First-principles data

Zn2Si2SbAs3 (C2) | r²SCAN | net magnetic moment μ 0.00 μB/atom
Sr2ZnF2 (I4/mmm) | r²SCAN | net magnetic moment μ 0.00 μB/atom
K2Pt3SnSe6 (P-3m1) | r²SCAN | net magnetic moment μ 0.00 μB/atom
Ag2CdSiS4 (Pna2_1) | r²SCAN | net magnetic moment μ 0.00 μB/atom
Sr7SiN6 (Pbcn) | r²SCAN | net magnetic moment μ 0.00 μB/atom
AlGe2Bi (Cc) | r2SCAN+rVV10 | net magnetic moment μ 0.00 μB/atom
CaGe4O9 (P321) | r²SCAN | net magnetic moment μ 0.00 μB/atom
Cu5Ge (P-62m) | r²SCAN | net magnetic moment μ 0.00 μB/atom
CuBeGaSe3 (I-42d) | r2SCAN+rVV10 | net magnetic moment μ 0.00 μB/atom
spinel Lu2MgS4 | HSE | net magnetic moment μ 0.00 μB/atom
Bi4O4Se3 (Amm2) | HSE06+D3 | net magnetic moment μ 0.00 μB/atom
AgZnGaTe3 (C2221) | HSE | net magnetic moment μ 0.00 μB/atom
ordered Cd0.5Zn0.5S (P-4m2) | HSE | net magnetic moment μ 0.00 μB/atom
Ho2Rh12As7 (P-3) | r²SCAN (remark: 4f moments left out) | net magnetic moment μ 0.00 μB/atom
Ba2ZnWO6 (Fm-3m) | r²SCAN | net magnetic moment μ 0.00 μB/atom
Sc3Zr3N4 (C2/m) | r²SCAN | net magnetic moment μ 0.00 μB/atom